According to r2SCAN meta-GGA, pyrite CoS2 has an isotropic shear modulus of 65.8 GPa, an isotropic Young's modulus of 166 GPa, an isotropic Poisson's ratio of 0.262, an elastic constant C11 of 185 GPa, an elastic constant C12 of 82.0 GPa and an elastic constant C13 of 82.0 GPa.
At the DFT-LDA level, YAlO3 perovskite shows an isotropic shear modulus of 125 GPa, an isotropic Young's modulus of 315 GPa, an isotropic Poisson's ratio of 0.258, an elastic constant C11 of 321 GPa, an elastic constant C12 of 143 GPa and an elastic constant C13 of 146 GPa.
At the revPBE level, monoclinic Cu2GeS3 shows an isotropic shear modulus of 32.2 GPa, an isotropic Young's modulus of 82.9 GPa, an isotropic Poisson's ratio of 0.287, an elastic constant C11 of 120 GPa, an elastic constant C12 of 42.1 GPa and an elastic constant C13 of 34.8 GPa.
At the optB86b-vdW level, orthorhombic CaPtO3 in Cmcm shows an isotropic shear modulus of 75.1 GPa, an isotropic Young's modulus of 195 GPa, an isotropic Poisson's ratio of 0.298, an elastic constant C11 of 347 GPa, an elastic constant C12 of 97.4 GPa and an elastic constant C13 of 66.9 GPa.